First-principles data

Q: What does r2SCAN meta-GGA give for Mg5PtZn4 [P4/mmm]?
A: The unscreened intraband plasma energy is 7.10 eV, the smallest eigenvalue of the unscreened plasma frequency tensor is 5.40 eV, the ħω of the lowest plasmon is 12.55 eV, the localised surface plasmon Q factor (−ε1/ε2) for 633 nm light is 2.2, the absorptance averaged over the solar spectrum in the opaque limit is 15 % and the luminous transmittance T_lum for a 10 nm thin film is 22 %.

Q: What does r2SCAN meta-GGA give for CuLaPt2 [R-3m]?
A: The unscreened intraband plasma energy is 4.81 eV, the smallest eigenvalue of the unscreened plasma frequency tensor is 3.61 eV, the ħω of the lowest plasmon is 11.24 eV, the absorptance averaged over the solar spectrum in the opaque limit is 43 %, the luminous transmittance T_lum for a 10 nm thin film is 24 % and the bandwidth of hyperbolic dispersion is 0.00 eV.

Task: estimate the r2SCAN+rVV10 result for CuNb2Se4 [P3m1].
Answer: unscreened intraband plasma energy 2.28 eV, smallest eigenvalue of the unscreened plasma frequency tensor 0.57 eV, ħω of the lowest plasmon 0.75 eV, photon-energy span of the clear window above the plasmon 0.73 eV, absorptance averaged over the solar spectrum in the opaque limit 64 % and luminous transmittance T_lum for a 10 nm thin film 38 %

Q: What does r2SCAN meta-GGA give for BaIn2 [Imma]?
A: The unscreened intraband plasma energy is 2.19 eV, the smallest eigenvalue of the unscreened plasma frequency tensor is 1.79 eV, the ħω of the lowest plasmon is 10.32 eV, the absorptance averaged over the solar spectrum in the opaque limit is 42 %, the luminous transmittance T_lum for a 10 nm thin film is 16 % and the bandwidth of hyperbolic dispersion is 0.00 eV.

Task: estimate the r2SCAN meta-GGA result for Er2Rh3Ge [R-3m].
Answer: unscreened intraband plasma energy 4.42 eV, smallest eigenvalue of the unscreened plasma frequency tensor 3.46 eV, ħω of the lowest plasmon 15.53 eV, localised surface plasmon Q factor (−ε1/ε2) for 633 nm light 0.06, absorptance averaged over the solar spectrum in the opaque limit 40 % and luminous transmittance T_lum for a 10 nm thin film 20 %

Task: estimate the r2SCAN meta-GGA result for B2CNdRh2 [I4/mmm].
Answer: unscreened intraband plasma energy 4.66 eV, smallest eigenvalue of the unscreened plasma frequency tensor 4.32 eV, ħω of the lowest plasmon 14.44 eV, absorptance averaged over the solar spectrum in the opaque limit 46 %, luminous transmittance T_lum for a 10 nm thin film 25 % and bandwidth of hyperbolic dispersion 0.00 eV

Q: What does r2SCAN meta-GGA give for AgAlCu2Se4 [I-42m]?
A: The unscreened intraband plasma energy is 2.84 eV, the smallest eigenvalue of the unscreened plasma frequency tensor is 2.72 eV, the ħω of the lowest plasmon is 1.93 eV, the photon-energy span of the clear window above the plasmon is 1.43 eV, the absorptance averaged over the solar spectrum in the opaque limit is 54 % and the luminous transmittance T_lum for a 10 nm thin film is 92 %.

Q: What does r2SCAN meta-GGA give for La2Pt6Sb [C2/m]?
A: The unscreened intraband plasma energy is 3.27 eV, the smallest eigenvalue of the unscreened plasma frequency tensor is 2.93 eV, the ħω of the lowest plasmon is 12.43 eV, the localised surface plasmon Q factor (−ε1/ε2) for 633 nm light is 0.07, the absorptance averaged over the solar spectrum in the opaque limit is 43 % and the luminous transmittance T_lum for a 10 nm thin film is 26 %.

Q: What does r2SCAN+rVV10 give for Bi2SnTe3Y6 [C2/m]?
A: The unscreened intraband plasma energy is 3.78 eV, the ħω of the lowest plasmon is 15.32 eV, the absorptance averaged over the solar spectrum in the opaque limit is 62 %, the luminous transmittance T_lum for a 10 nm thin film is 41 %, the bandwidth of hyperbolic dispersion is 0.00 eV and the avg. Im ε_inter for λ from 800 to 2500 nm is 3.0.

Task: estimate the r2SCAN meta-GGA result for Au6PtSc2 [C2/m].
Answer: unscreened intraband plasma energy 4.42 eV, smallest eigenvalue of the unscreened plasma frequency tensor 4.00 eV, ħω of the lowest plasmon 10.85 eV, absorptance averaged over the solar spectrum in the opaque limit 43 %, luminous transmittance T_lum for a 10 nm thin film 25 % and bandwidth of hyperbolic dispersion 0.00 eV

Task: estimate the r2SCAN meta-GGA result for CoZn [P4/mmm].
Answer: unscreened intraband plasma energy 3.78 eV, smallest eigenvalue of the unscreened plasma frequency tensor 3.41 eV, ħω of the lowest plasmon 15.05 eV, localised surface plasmon Q factor (−ε1/ε2) for 633 nm light 0.26, absorptance averaged over the solar spectrum in the opaque limit 40 % and luminous transmittance T_lum for a 10 nm thin film 27 %

Task: estimate the r2SCAN meta-GGA result for AlCa3Ga [Cmcm].
Answer: unscreened intraband plasma energy 4.52 eV, ħω of the lowest plasmon 11.10 eV, localised surface plasmon Q factor (−ε1/ε2) for 633 nm light 0.78, absorptance averaged over the solar spectrum in the opaque limit 35 %, luminous transmittance T_lum for a 10 nm thin film 41 % and bandwidth of hyperbolic dispersion 0.00 eV

Task: estimate the r2SCAN meta-GGA result for C5Ti5W [C2/m].
Answer: unscreened intraband plasma energy 3.76 eV, smallest eigenvalue of the unscreened plasma frequency tensor 3.35 eV, ħω of the lowest plasmon 22.84 eV, localised surface plasmon Q factor (−ε1/ε2) for 633 nm light 0.03, absorptance averaged over the solar spectrum in the opaque limit 46 % and luminous transmittance T_lum for a 10 nm thin film 30 %

Task: estimate the r2SCAN meta-GGA result for BaIrRhZn [R3m].
Answer: unscreened intraband plasma energy 3.61 eV, smallest eigenvalue of the unscreened plasma frequency tensor 1.84 eV, ħω of the lowest plasmon 10.00 eV, absorptance averaged over the solar spectrum in the opaque limit 50 %, luminous transmittance T_lum for a 10 nm thin film 31 % and bandwidth of hyperbolic dispersion 0.00 eV

Q: What does r2SCAN meta-GGA give for La3Pd2Sn4 [C2/m]?
A: The unscreened intraband plasma energy is 2.47 eV, the smallest eigenvalue of the unscreened plasma frequency tensor is 2.16 eV, the ħω of the lowest plasmon is 12.21 eV, the absorptance averaged over the solar spectrum in the opaque limit is 51 %, the luminous transmittance T_lum for a 10 nm thin film is 32 % and the bandwidth of hyperbolic dispersion is 0.00 eV.

Q: What does r2SCAN meta-GGA give for AuBaZn [C2/m]?
A: The unscreened intraband plasma energy is 3.61 eV, the smallest eigenvalue of the unscreened plasma frequency tensor is 2.79 eV, the ħω of the lowest plasmon is 7.43 eV, the localised surface plasmon Q factor (−ε1/ε2) for 633 nm light is 0.46, the absorptance averaged over the solar spectrum in the opaque limit is 39 % and the luminous transmittance T_lum for a 10 nm thin film is 36 %.

Q: What does r2SCAN meta-GGA give for NiP2Sc2 [P63/mmc]?
A: The unscreened intraband plasma energy is 2.74 eV, the smallest eigenvalue of the unscreened plasma frequency tensor is 1.88 eV, the ħω of the lowest plasmon is 17.78 eV, the absorptance averaged over the solar spectrum in the opaque limit is 55 %, the luminous transmittance T_lum for a 10 nm thin film is 33 % and the bandwidth of hyperbolic dispersion is 0.18 eV.

Task: estimate the r2SCAN meta-GGA result for Mn11Si5 [Pm-3m].
Answer: unscreened intraband plasma energy 2.33 eV, absorptance averaged over the solar spectrum in the opaque limit 50 %, luminous transmittance T_lum for a 10 nm thin film 28 % and avg. Im ε_inter for λ from 800 to 2500 nm 28

Q: What does r2SCAN meta-GGA give for AlPd4Sn3Sr2 [P-4m2]?
A: The unscreened intraband plasma energy is 4.90 eV, the smallest eigenvalue of the unscreened plasma frequency tensor is 3.97 eV, the ħω of the lowest plasmon is 12.06 eV, the localised surface plasmon Q factor (−ε1/ε2) for 633 nm light is 0.90, the absorptance averaged over the solar spectrum in the opaque limit is 32 % and the luminous transmittance T_lum for a 10 nm thin film is 43 %.

Q: What does r2SCAN meta-GGA give for Pt5Zr [Cmmm]?
A: The unscreened intraband plasma energy is 4.70 eV, the smallest eigenvalue of the unscreened plasma frequency tensor is 3.96 eV, the ħω of the lowest plasmon is 12.60 eV, the absorptance averaged over the solar spectrum in the opaque limit is 39 %, the luminous transmittance T_lum for a 10 nm thin film is 15 % and the bandwidth of hyperbolic dispersion is 0.00 eV.

Q: What does r2SCAN+rVV10 give for Ba2PtSi [R3m]?
A: The unscreened intraband plasma energy is 2.73 eV, the smallest eigenvalue of the unscreened plasma frequency tensor is 1.73 eV, the ħω of the lowest plasmon is 7.41 eV, the localised surface plasmon Q factor (−ε1/ε2) for 633 nm light is 0.66, the absorptance averaged over the solar spectrum in the opaque limit is 48 % and the luminous transmittance T_lum for a 10 nm thin film is 53 %.

Task: estimate the r2SCAN meta-GGA result for Ca2PdPt2 [C2/c].
Answer: unscreened intraband plasma energy 3.19 eV, smallest eigenvalue of the unscreened plasma frequency tensor 2.59 eV, ħω of the lowest plasmon 7.94 eV, localised surface plasmon Q factor (−ε1/ε2) for 633 nm light 0.02, absorptance averaged over the solar spectrum in the opaque limit 47 % and luminous transmittance T_lum for a 10 nm thin film 31 %

Task: estimate the r2SCAN meta-GGA result for NbPd9Sb2 [P4/mmm].
Answer: unscreened intraband plasma energy 3.28 eV, smallest eigenvalue of the unscreened plasma frequency tensor 2.69 eV, localised surface plasmon Q factor (−ε1/ε2) for 633 nm light 0.04, absorptance averaged over the solar spectrum in the opaque limit 39 %, luminous transmittance T_lum for a 10 nm thin film 17 % and bandwidth of hyperbolic dispersion 0.00 eV

Task: estimate the r2SCAN meta-GGA result for MgP2Pd5Sr [P4/mmm].
Answer: unscreened intraband plasma energy 3.45 eV, smallest eigenvalue of the unscreened plasma frequency tensor 3.30 eV, ħω of the lowest plasmon 13.69 eV, localised surface plasmon Q factor (−ε1/ε2) for 633 nm light 0.42, absorptance averaged over the solar spectrum in the opaque limit 39 % and luminous transmittance T_lum for a 10 nm thin film 26 %